Relaxed structures from a DFT study of interstitial Na at the threading mixed (a+c) dislocation in GaN (P63mc)

They can include metastable forms and reference structures, such as a clean host or a free molecule. Learned potentials proposed many of the starting structures, and made any amorphous part.

The defect in the dipole's cell (Ga336N336Na, charge -2, net moment 1 μB), relaxed in r2SCAN:
673
Lattice="19.2073 -19.3712 2.4399 18.9034 19.3712 -3.2153 0 0 10.3674" pbc="T T T"
N 13.934 12.008 -1.884
N 17.071 11.976 -1.755
N 23.383 11.99 -1.751
N 21.743 9.21 -1.747
N 20.245 11.974 -1.684
N 15.807 14.82 -1.56
N 22.006 14.759 -1.567
Ga 28.05 7.448 -1.503
Ga 13.77 10.153 -1.527
N 18.885 14.764 -1.537
Ga 15.326 7.281 -1.372
Ga 26.468 10.161 -1.354
N 20.692 17.545 -1.342
N 17.536 17.59 -1.288
Ga 24.924 7.423 -1.197
Ga 16.939 10.108 -1.225
Ga 26.621 4.717 -1.144
Ga 18.564 7.345 -1.124
Ga 21.768 7.387 -1.074
Ga 20.147 10.126 -1.101
Ga 23.324 10.155 -1.149
Ga 15.462 12.924 -1.15
Ga 24.971 12.915 -1.149
Ga 23.502 4.656 -0.958
Ga 18.651 12.89 -1.03
Ga 21.826 12.904 -1.026
Ga 20.331 4.615 -0.925
Ga 25.417 1.94 -0.753
Ga 28.583 2.082 -0.836
Ga 17.355 15.697 -0.809
Ga 20.462 15.675 -0.84
Ga 19.117 1.831 -0.654
Ga 22.269 1.876 -0.679
Ga 32.206 1.247 -0.567
Ga 19.149 18.466 -0.606
Ga 35.384 1.012 -0.531
N 32.573 4.782 -0.352
N 7.084 4.64 -0.278
Ga 12.847 0.546 -0.135
Ga 34.172 3.781 -0.077
N 10.359 4.57 -0.112
N 8.854 7.378 -0.089
Ga 9.891 0.848 0.041
N 10.511 10.151 0.023
Ga 3.597 0.928 0.1
Ga 6.751 0.919 0.066
N 12.127 7.294 0.216
Ga 16.767 -3.793 0.296
Ga 5.456 3.702 0.28
Ga 8.662 3.67 0.337
N 29.559 4.799 0.266
N 13.745 4.39 0.422
Ga 7.209 6.47 0.44
N 27.989 7.471 0.436
N 13.778 10.077 0.47
Ga 11.934 3.582 0.562
Ga 10.431 6.414 0.631
N 15.358 7.244 0.601
N 26.422 10.184 0.59
N 12.207 -4.772 0.732
Ga 31.191 4.076 0.732
N 24.902 7.42 0.749
N 16.957 10.116 0.744
Ga 15.391 -6.585 0.828
N 26.596 4.693 0.798
N 18.582 7.327 0.84
N 23.301 10.168 0.801
N 24.923 12.949 0.8
N 15.447 12.974 0.833
N 10.656 -7.439 0.896
Ga 31.554 -6.423 0.918
N 17.127 4.493 0.919
Ga 29.612 6.601 0.89
N 21.77 7.378 0.88
Ga 12.095 9.187 0.854
N 20.145 10.134 0.856
N 18.63 12.922 0.934
N 21.792 12.933 0.927
N 20.354 4.584 1.034
N 23.512 4.633 0.992
Ga 13.688 6.29 1.029
Ga 13.847 -9.272 1.078
N 31.957 -4.478 1.124
N 28.637 2.006 1.117
Ga 28.03 9.271 1.072
Ga 13.791 11.944 1.137
N 17.242 15.735 1.148
N 20.397 15.716 1.115
Ga 13.844 -4.047 1.187
N 33.597 -1.628 1.2
N 25.45 1.902 1.204
Ga 15.322 9.135 1.223
N 7.577 -7.391 1.259
Ga 12.284 -6.581 1.343
N 9.246 -4.669 1.286
N 15.988 1.646 1.33
N 19.141 1.785 1.303
N 22.295 1.846 1.277
Ga 26.51 6.532 1.311
N 19.094 18.506 1.346
N 30.311 -0.552 1.383
N 35.395 1.051 1.425
N 32.247 1.31 1.373
Ga 28.198 3.833 1.388
Ga 16.966 6.39 1.413
Ga 18.531 9.198 1.447
Ga 24.895 9.247 1.359
Ga 10.703 -9.241 1.511
N 6.204 -4.61 1.533
N 24.164 -0.904 1.531
N 27.271 -0.788 1.47
Ga 23.375 6.485 1.518
Ga 21.735 9.225 1.485
Ga 16.983 11.974 1.465
Ga 20.197 11.973 1.542
Ga 23.371 11.989 1.484
Ga 33.559 -3.533 1.597
N 11.204 -1.985 1.567
N 21.025 -0.953 1.602
Ga 15.57 3.527 1.559
Ga 20.195 6.453 1.554
N 29.152 -3.467 1.732
N 8.079 -1.849 1.707
N 14.742 -1.368 1.686
N 17.864 -1.048 1.69
Ga 18.795 3.657 1.725
Ga 21.983 3.706 1.742
Ga 25.123 3.75 1.65
Ga 18.791 14.737 1.7
Ga 21.959 14.746 1.668
Ga 15.564 14.786 1.673
Ga 9.183 -6.505 1.799
N 22.933 -3.701 1.848
N 26.063 -3.658 1.797
N 4.936 -1.828 1.809
N 12.823 0.573 1.795
Ga 10.844 -3.821 1.862
Ga 35.225 -0.822 1.912
Ga 27.106 1.065 1.912
N 34.145 3.861 1.856
Ga 17.486 17.539 1.931
Ga 20.649 17.518 1.886
N 19.816 -3.742 1.969
Ga 32.123 -0.632 1.96
N 6.772 0.942 2.019
N 9.901 0.883 1.991
Ga 20.772 0.92 2.031
Ga 23.929 0.964 1.975
Ga 30.345 1.414 1.996
N 23.079 -14.721 2.139
N 21.586 -6.488 2.132
N 24.767 -6.465 2.067
Ga 28.94 -1.652 2.145
Ga 17.642 0.842 2.075
N 3.619 0.949 2.055
N 19.914 -14.713 2.222
N 24.822 -11.973 2.232
N 23.249 -9.232 2.215
N 28.02 -6.432 2.157
N 16.741 -3.878 2.231
Ga 7.797 -3.706 2.163
Ga 25.805 -1.781 2.228
Ga 14.644 0.586 2.233
Ga 33.854 2.005 2.184
N 5.473 3.72 2.237
N 21.627 -11.981 2.266
N 20.078 -9.25 2.338
N 26.467 -9.214 2.252
N 18.451 -6.538 2.345
Ga 4.687 -3.688 2.308
Ga 22.655 -1.832 2.298
N 8.684 3.697 2.298
N 16.789 -14.658 2.421
N 18.472 -11.971 2.442
Ga 19.511 -1.876 2.393
Ga 12.869 -1.385 2.4
Ga 9.716 -0.997 2.398
N 7.217 6.476 2.4
Ga 24.558 -4.587 2.54
Ga 27.766 -4.503 2.493
Ga 16.366 -2.031 2.512
Ga 6.548 -0.924 2.485
N 11.957 3.597 2.514
N 31.074 3.774 2.544
Ga 19.648 -18.434 2.603
N 16.93 -9.258 2.616
Ga 21.427 -4.623 2.623
Ga 3.392 -0.915 2.552
N 10.454 6.419 2.596
Ga 11.562 1.71 2.715
Ga 8.394 1.824 2.739
Ga 5.231 1.856 2.743
Ga 21.492 -15.675 2.758
N 15.337 -11.937 2.767
Ga 23.206 -7.375 2.775
Ga 26.41 -7.329 2.783
N 15.331 -6.56 2.766
Ga 18.354 -4.684 2.826
Ga 2.072 1.856 2.788
N 29.55 6.542 2.827
N 12.093 9.173 2.821
Ga 18.354 -15.662 2.885
Ga 23.224 -12.903 2.851
Ga 21.687 -10.153 2.916
Ga 24.864 -10.124 2.868
Ga 20.066 -7.413 2.916
N 31.369 -6.531 2.852
Ga 7.101 4.615 2.946
Ga 32.679 4.685 2.895
Ga 20.066 -12.914 2.955
Ga 28.077 -10.126 2.981
N 13.788 -9.241 3.018
N 13.72 -3.775 3.005
N 13.746 6.294 3.007
N 27.981 9.243 3.012
Ga 18.546 -10.165 3.115
Ga 29.629 -7.344 3.051
Ga 31.554 -4.566 3.148
Ga 10.359 4.535 3.1
Ga 8.838 7.368 3.133
N 13.724 12.033 3.111
Ga 16.94 -12.887 3.199
N 12.209 -11.896 3.211
Ga 16.957 -7.443 3.224
N 15.365 9.146 3.173
N 12.218 -6.525 3.282
Ga 15.305 -4.723 3.321
N 28.103 3.744 3.327
N 26.457 6.49 3.254
N 24.87 9.232 3.305
Ga 10.445 10.141 3.276
N 17.001 6.371 3.375
Ga 12.077 7.297 3.434
N 18.555 9.196 3.407
N 21.735 9.216 3.437
N 16.99 12.002 3.424
N 23.369 11.994 3.433
Ga 15.413 -10.146 3.455
N 10.646 -9.206 3.452
N 33.294 -3.531 3.514
N 15.542 3.521 3.509
Ga 29.702 4.744 3.511
N 20.193 6.429 3.51
N 23.347 6.454 3.467
N 20.208 11.986 3.498
Ga 13.834 -12.806 3.613
N 25.063 3.698 3.595
N 21.975 14.763 3.619
N 15.55 14.899 3.641
Ga 13.839 -7.447 3.675
N 9.12 -6.462 3.742
N 18.767 3.622 3.683
N 21.94 3.665 3.695
Ga 13.779 4.434 3.659
Ga 28.049 7.447 3.68
Ga 13.698 10.113 3.676
N 18.802 14.77 3.656
N 10.743 -3.736 3.795
Ga 15.319 7.296 3.83
Ga 26.465 10.161 3.83
N 20.677 17.544 3.84
Ga 12.271 -10.111 3.88
N 35.151 -0.814 3.857
N 32.114 -0.63 3.899
N 23.87 0.915 3.93
N 27.051 1.012 3.869
N 30.288 1.314 3.935
N 17.513 17.59 3.885
Ga 12.355 -4.726 3.98
N 17.596 0.797 4.025
N 20.721 0.87 3.984
Ga 26.622 4.714 4.039
Ga 24.922 7.423 3.987
Ga 16.912 10.122 3.974
Ga 23.319 10.157 4.035
Ga 24.963 12.915 4.035
Ga 10.719 -7.418 4.142
N 7.725 -3.654 4.108
N 28.886 -1.692 4.107
N 33.848 2.073 4.132
Ga 17.087 4.559 4.134
Ga 18.558 7.354 4.062
Ga 21.765 7.391 4.11
Ga 20.136 10.134 4.085
Ga 15.38 12.97 4.088
N 25.744 -1.827 4.186
N 14.607 0.554 4.166
Ga 23.503 4.655 4.225
Ga 18.606 12.894 4.178
Ga 21.807 12.905 4.158
N 4.625 -3.644 4.258
N 19.454 -1.933 4.347
N 22.595 -1.882 4.252
N 12.816 -1.319 4.334
Ga 28.591 2.072 4.348
Ga 20.33 4.619 4.259
Ga 20.42 15.675 4.343
Ga 33.506 -1.788 4.419
N 6.487 -0.877 4.44
N 9.656 -0.946 4.357
Ga 25.424 1.93 4.429
Ga 17.245 15.706 4.365
Ga 7.597 -7.389 4.501
Ga 9.272 -4.692 4.531
N 24.49 -4.634 4.495
N 27.634 -4.591 4.459
N 16.362 -2.113 4.46
N 3.337 -0.872 4.505
Ga 19.117 1.833 4.529
Ga 22.27 1.877 4.504
N 19.665 -18.406 4.558
N 21.356 -4.671 4.572
Ga 30.302 -0.566 4.639
Ga 35.359 0.974 4.643
Ga 32.207 1.216 4.606
Ga 15.969 1.732 4.552
Ga 19.135 18.462 4.576
N 21.503 -15.655 4.711
N 23.155 -7.402 4.728
N 26.354 -7.37 4.743
Ga 27.267 -0.776 4.697
N 11.498 1.788 4.671
N 2.021 1.895 4.741
N 5.186 1.897 4.697
N 8.352 1.868 4.694
N 18.355 -15.633 4.833
N 23.223 -12.894 4.804
N 24.847 -10.135 4.825
N 18.264 -4.746 4.769
Ga 6.187 -4.623 4.772
Ga 11.152 -2.069 4.803
Ga 21.007 -0.914 4.83
Ga 24.15 -0.874 4.76
N 32.579 4.781 4.831
N 20.051 -12.902 4.903
N 21.658 -10.159 4.866
N 28.064 -10.152 4.949
N 20.004 -7.439 4.863
N 30.777 -4.531 4.911
Ga 29.122 -3.488 4.926
Ga 8.045 -1.879 4.935
Ga 14.717 -1.278 4.925
Ga 17.848 -0.982 4.913
N 7.084 4.644 4.908
N 29.544 -7.411 4.99
Ga 26.046 -3.628 5.023
Ga 4.9 -1.849 5.039
Ga 12.846 0.547 5.049
N 16.907 -12.867 5.14
N 18.502 -10.169 5.059
Ga 22.913 -3.67 5.081
Ga 34.171 3.769 5.104
N 10.35 4.563 5.071
N 8.856 7.398 5.101
N 16.879 -7.477 5.166
Ga 19.805 -3.703 5.205
Ga 9.889 0.848 5.224
Ga 6.748 0.918 5.25
N 10.514 10.231 5.245
Ga 18.126 -17.491 5.319
Ga 24.737 -6.436 5.293
N 15.178 -4.815 5.258
Ga 3.592 0.926 5.285
Ga 23.113 -14.747 5.37
N 15.353 -10.164 5.395
Ga 23.254 -9.219 5.446
Ga 21.581 -6.462 5.364
Ga 27.925 -6.39 5.375
N 29.56 4.801 5.448
N 12.1 7.266 5.401
Ga 19.963 -14.751 5.459
Ga 21.656 -11.991 5.5
Ga 24.831 -11.978 5.459
Ga 26.448 -9.2 5.473
Ga 16.763 -3.792 5.48
Ga 5.454 3.703 5.465
Ga 8.658 3.667 5.522
N 13.768 -12.842 5.552
Ga 20.104 -9.241 5.576
N 13.76 -7.484 5.614
Ga 18.471 -6.509 5.587
Ga 31.14 -6.466 5.639
N 13.743 4.386 5.607
Ga 7.212 6.48 5.626
N 27.99 7.472 5.62
N 13.751 9.94 5.555
Ga 16.861 -14.712 5.662
Ga 18.523 -11.99 5.681
Ga 11.932 3.583 5.745
N 12.207 -10.14 5.819
Ga 10.42 6.406 5.819
N 15.366 7.23 5.793
N 26.423 10.184 5.774
Ga 16.978 -9.269 5.858
N 12.203 -4.771 5.917
Ga 31.194 4.081 5.909
N 24.902 7.42 5.932
N 16.948 10.122 5.934
Ga 15.403 -11.974 6.009
Ga 15.388 -6.585 6.012
N 26.595 4.696 5.98
N 18.582 7.327 6.023
Ga 12.113 9.185 6.035
N 20.147 10.132 6.04
N 23.303 10.166 5.984
N 24.929 12.949 5.982
N 15.612 13.109 5.975
N 10.652 -7.439 6.08
N 17.13 4.487 6.103
Ga 29.614 6.603 6.073
N 21.771 7.376 6.062
N 18.67 12.924 6.128
N 21.808 12.932 6.109
N 20.354 4.584 6.217
N 23.511 4.634 6.175
Ga 13.686 6.294 6.206
Na 13.518 12.163 6.196
Ga 13.845 -9.272 6.262
N 28.637 2.015 6.3
Ga 28.031 9.271 6.256
N 20.416 15.723 6.293
N 17.293 15.795 6.311
N 7.571 -7.389 6.443
Ga 13.841 -4.046 6.371
N 33.558 -1.635 6.393
N 25.447 1.905 6.384
Ga 15.277 9.163 6.385
Ga 12.278 -11.936 6.454
Ga 12.281 -6.581 6.526
N 9.24 -4.668 6.47
N 32.244 1.33 6.547
N 15.987 1.645 6.514
N 19.141 1.783 6.487
N 22.294 1.847 6.46
Ga 26.51 6.533 6.495
Ga 24.896 9.247 6.542
N 19.117 18.523 6.529
N 27.259 -0.779 6.639
N 30.304 -0.533 6.57
N 35.386 1.057 6.599
Ga 28.198 3.841 6.569
Ga 16.966 6.387 6.593
Ga 18.524 9.202 6.625
Ga 16.973 11.997 6.639
Ga 10.701 -9.242 6.694
N 6.192 -4.608 6.718
N 24.16 -0.899 6.713
Ga 15.569 3.527 6.741
Ga 20.194 6.453 6.737
Ga 23.375 6.485 6.701
Ga 21.736 9.223 6.668
Ga 20.216 11.971 6.727
Ga 23.38 11.988 6.667
N 11.202 -1.985 6.751
N 21.023 -0.953 6.785
Ga 25.122 3.753 6.832
Ga 21.97 14.746 6.848
N 29.075 -3.406 6.883
N 8.075 -1.848 6.891
N 14.74 -1.368 6.87
N 17.863 -1.048 6.874
Ga 18.795 3.655 6.908
Ga 21.982 3.707 6.925
Ga 18.812 14.746 6.868
Ga 15.684 14.786 6.862
Ga 9.179 -6.505 6.983
Ga 30.811 -4.218 6.973
Ga 10.84 -3.82 7.046
N 22.931 -3.697 7.033
N 26.061 -3.641 6.981
Ga 33.321 -3.462 6.975
N 4.928 -1.828 6.992
N 12.822 0.574 6.979
N 34.146 3.864 7.039
Ga 35.213 -0.816 7.069
Ga 32.114 -0.594 7.142
Ga 27.1 1.078 7.089
Ga 20.663 17.522 7.068
Ga 17.521 17.563 7.118
N 19.814 -3.741 7.154
N 3.617 0.949 7.239
N 6.771 0.944 7.203
N 9.9 0.885 7.175
Ga 20.771 0.92 7.215
Ga 23.927 0.967 7.159
Ga 30.349 1.453 7.182
N 18.071 -17.451 7.27
N 23.076 -14.722 7.324
N 21.577 -6.487 7.316
N 24.742 -6.459 7.251
N 27.926 -6.385 7.332
Ga 7.79 -3.705 7.346
Ga 28.91 -1.569 7.343
Ga 17.641 0.842 7.259
N 19.909 -14.719 7.407
N 24.82 -11.972 7.417
N 23.246 -9.232 7.401
N 26.461 -9.205 7.437
N 16.74 -3.878 7.415
Ga 25.795 -1.767 7.416
Ga 14.643 0.586 7.417
Ga 33.854 2.01 7.369
N 5.476 3.725 7.422
N 21.624 -11.983 7.45
N 20.076 -9.252 7.523
N 18.447 -6.538 7.53
N 30.984 -6.028 7.506
Ga 4.67 -3.688 7.492
Ga 22.652 -1.829 7.483
N 8.687 3.702 7.484
N 16.786 -14.664 7.604
N 18.471 -11.974 7.626
Ga 19.51 -1.876 7.577
Ga 12.867 -1.384 7.583
Ga 9.714 -0.996 7.582
N 7.232 6.495 7.585
Ga 24.554 -4.583 7.725
Ga 27.714 -4.494 7.718
Ga 16.365 -2.031 7.695
Ga 3.384 -0.916 7.735
Ga 6.544 -0.924 7.669
N 11.956 3.6 7.698
N 31.072 3.775 7.722
Ga 19.636 -18.445 7.786
N 16.93 -9.259 7.8
Ga 21.425 -4.622 7.808
N 10.462 6.432 7.787
Ga 21.488 -15.679 7.942
N 15.33 -6.561 7.95
Ga 11.561 1.712 7.898
Ga 8.393 1.827 7.923
Ga 5.23 1.859 7.926
Ga 23.224 -12.903 8.035
N 15.338 -11.939 7.951
Ga 23.195 -7.374 7.962
Ga 26.382 -7.324 7.977
Ga 18.353 -4.684 8.01
Ga 2.07 1.856 7.971
N 29.552 6.543 8.01
N 12.15 9.195 8.021
Ga 18.348 -15.674 8.067
Ga 20.064 -12.918 8.138
Ga 21.685 -10.155 8.1
Ga 24.864 -10.123 8.052
Ga 20.062 -7.413 8.101
Ga 7.107 4.626 8.129
Ga 32.678 4.684 8.078
Ga 28.088 -10.089 8.176
N 13.789 -9.241 8.202
Ga 29.645 -7.174 8.189
N 13.721 -3.775 8.19
N 13.746 6.291 8.188
N 27.984 9.243 8.196
Ga 18.545 -10.167 8.298
Ga 10.362 4.544 8.286
Ga 8.858 7.399 8.314
Ga 16.939 -12.892 8.382
N 12.211 -11.897 8.394
Ga 16.956 -7.443 8.408
N 26.458 6.491 8.438
N 15.377 9.129 8.369
Ga 10.53 10.225 8.42
N 12.219 -6.526 8.465
Ga 15.305 -4.723 8.505
N 28.102 3.752 8.508
N 24.874 9.23 8.488
Ga 15.413 -10.147 8.639
N 10.647 -9.207 8.635
N 17.008 6.361 8.559
Ga 12.091 7.314 8.609
N 18.572 9.18 8.587
N 15.54 3.519 8.692
Ga 29.703 4.746 8.696
N 20.198 6.423 8.693
N 23.349 6.454 8.651
Ga 13.837 -12.807 8.797
N 25.061 3.704 8.778
Ga 13.775 4.432 8.838
Ga 13.84 -7.448 8.858
N 9.123 -6.462 8.925
N 33.35 -3.442 8.935
N 18.768 3.618 8.867
N 21.941 3.663 8.879
N 10.745 -3.736 8.979
N 35.212 -0.754 9.02
N 27.038 1.034 9.046
Ga 12.272 -10.112 9.064
N 32.124 -0.593 9.082
N 23.868 0.917 9.114
N 30.292 1.346 9.122
Ga 12.356 -4.727 9.163
N 17.596 0.795 9.209
N 20.721 0.868 9.168
Ga 10.721 -7.419 9.325
N 7.729 -3.654 9.291
N 28.849 -1.607 9.282
N 14.607 0.552 9.349
N 33.855 2.086 9.321
Ga 17.088 4.554 9.317
N 4.633 -3.643 9.44
N 22.597 -1.883 9.436
N 25.746 -1.819 9.371
N 19.456 -1.935 9.531
N 12.817 -1.319 9.517
N 9.658 -0.945 9.54
N 16.363 -2.114 9.644
Ga 33.602 -1.625 9.634
N 6.492 -0.876 9.623
N 19.659 -18.409 9.741
Ga 7.601 -7.39 9.685
Ga 9.275 -4.692 9.714
N 24.525 -4.626 9.678
N 27.726 -4.544 9.668
Ga 31.586 -3.856 9.728
N 3.346 -0.869 9.688
Ga 15.969 1.731 9.735
N 21.37 -4.669 9.757
Ga 30.296 -0.529 9.824
N 21.504 -15.654 9.895
N 23.182 -7.393 9.916
N 26.429 -7.34 9.943
Ga 24.149 -0.873 9.947
Ga 27.247 -0.741 9.897
N 11.501 1.789 9.855
N 2.03 1.902 9.923
N 5.19 1.898 9.88
N 8.356 1.87 9.878
N 18.354 -15.632 10.015
N 23.23 -12.888 9.989
N 21.667 -10.154 10.05
N 24.868 -10.121 10.01
N 20.015 -7.437 10.047
N 18.27 -4.746 9.952
Ga 6.192 -4.623 9.954
Ga 11.153 -2.07 9.986
Ga 21.008 -0.916 10.015
N 20.054 -12.9 10.086
N 28.114 -10.098 10.139
Ga 8.048 -1.88 10.118
Ga 14.718 -1.279 10.109
Ga 17.849 -0.983 10.097
N 18.506 -10.168 10.242
N 29.815 -7.224 10.207
Ga 26.084 -3.62 10.218
Ga 29.189 -3.383 10.183
Ga 4.907 -1.849 10.221
N 16.909 -12.866 10.323
N 16.884 -7.476 10.35
Ga 22.932 -3.672 10.264
N 15.182 -4.816 10.441
Ga 19.813 -3.704 10.388
Ga 18.122 -17.491 10.498
Ga 21.596 -6.461 10.548
Ga 24.777 -6.429 10.478
Ga 19.964 -14.749 10.641
Ga 23.115 -14.744 10.553
Ga 24.84 -11.968 10.643
N 15.355 -10.164 10.579
Ga 23.266 -9.214 10.63
Ga 28.054 -6.363 10.563
N 13.769 -12.843 10.736
Ga 21.661 -11.987 10.683
Ga 26.476 -9.18 10.66
Ga 16.862 -14.71 10.845
Ga 20.11 -9.24 10.759
N 13.763 -7.484 10.797
Ga 18.477 -6.509 10.77
Ga 18.526 -11.989 10.865
N 12.209 -10.139 11.002
Ga 16.98 -9.268 11.042
Ga 15.404 -11.974 11.193
Ga 12.279 -11.935 11.638
N 18.087 -17.433 12.452
